DFT results

- Zr₂Hf₂S₇Se [Cm, No. 8], under 4 GPa: MACE-MPA-0 (machine-learned potential) volume 22.3 Å3/atom
- Sc₂OS₂ [P4/nmm, No. 129]: HSE06+D3(BJ) lowest zone-centre optic mode frequency (negative when imaginary) 16.70 cm^-1